Computed values

Ca3PbCu4As4F4 in I4mm, no. 107
functional: r2SCAN+SOC
remark: doubtful: it includes the strain energy of another functional's geometry
mixing energy relative to CaCuAsF and PbCuAsF in the P4/nmm structure: -10.65 meV/atom